DFT results

[PBEsol on HSE06 geometries] monoclinic HfO2 (space group P21/c), Nb on Hf's site next to S on O's site, charge -1, spin 1, on the O site with 3 Hf at a mean 2.08 Å, about C1 symmetry, nucleus: Hf with 6 O at 2.04 to 2.34 Å and 1 S at 2.37 Å, 4.41 Å from the atom with the most spin (remark: hardly checked against measurements for such a metal; the isotropic part lacks core polarization): isotropic ¹⁷⁷Hf hyperfine coupling a = 9.54 MHz, axial ¹⁷⁷Hf hyperfine coupling b (A∥ = a + 2b) = 0.74 MHz